DFT results

According to HSE03, tetragonal Ba1 Hf1 O6 Sn1 Sr1 [P4/mmm, #123] has a computed band-gap energy of 3.1 eV.
According to DFT-LDA, trigonal Al1 In1 N4 Y2 [P3m1, #156] (+1% isotropic strain within the (0001) plane) has a harmonic mean of the directional hole effective masses of 1.931 m_e.
At the PET-OMat-S (machine-learned potential) level, monoclinic Fe3 Ni4 [C2/m, #12] (-2% isotropic strain within the (100) plane) shows an average volume per atom of 11 Å³ per atom.
At the GW (G0W0 from PBE) level, rhombohedral Li2 O6 P1 Ta1 [R3, #146] shows a computed band-gap energy of 5.5 eV.